Calculated properties

Sc5Bi4Se, (001) film, about 15 Å thick (on the ordered crystal's own axes) by r2SCAN => N(E) within ~0.2 eV of EF 0.259 states/eV per atom
(001) MgY6Ru5 surface (Immm), 7.2 Å thick layer by PBEsol => N(E) within ~0.2 eV of EF 1.033 states/eV per atom
(11-20) In5P3As2 surface (R-3m), 5.8 Å thick layer by BEEF-vdW => N(E) within ~0.2 eV of EF 0.513 states/eV per atom
(10-10) Zr3NiCu2Al3 surface (P-62m), 5.6 Å thick layer by r2SCAN => N(E) within ~0.2 eV of EF 0.941 states/eV per atom
SrPdRuGe2 (I-4m2) by HSE06 => N(E) within ~0.2 eV of EF 0.230 states/eV per atom
Hf2Nb2CN2 (Imm2), (100) surface, 11.0 Å film by HSE03 => N(E) within ~0.2 eV of EF 0.371 states/eV per atom
(100) NbNiAl2 surface (I-4m2), 7.5 Å thick layer by r2SCAN => N(E) within ~0.2 eV of EF 0.825 states/eV per atom
(101) L10 NbIr surface, 9.1 Å thick layer by r2SCAN+SOC (remark: doubtful: the cells may differ in a second way, such as a distortion that only some of them made, so their differences needn't come from the stated change) => N(E) within ~0.2 eV of EF 0.866 states/eV per atom
(100) Zr8Au surface (I4/mmm), 4.8 Å thick layer by HSE06 => N(E) within ~0.2 eV of EF 0.987 states/eV per atom
(110) TiRuRhIn surface (F-43m), 6.6 Å thick layer by PBEsol => N(E) within ~0.2 eV of EF 0.692 states/eV per atom
Ni5AsTe2 (I4/mmm) by rev-vdW-DF2 => N(E) within ~0.2 eV of EF 0.720 states/eV per atom
(010) Fe5NiAl6 surface (Cmmm), 6.0 Å thick layer by MS-PBEl => N(E) within ~0.2 eV of EF 0.611 states/eV per atom, degree of spin polarisation around EF -33.52 %, largest local spin magnetic moment μ_spin 2.089 μ_B